DFT results

TaRb2CsPo4 (I-42m, No. 121) by r2SCAN+D3(BJ) (remark: without LO-TO splitting) => highest phonon wavenumber at q = 0 (without LO–TO splitting) 179 cm^-1
Sn3Si2 (I41/amd) by MACE-MPA-0 (machine-learned potential) (remark: without LO-TO splitting) => highest phonon wavenumber at q = 0 (without LO–TO splitting) 323 cm^-1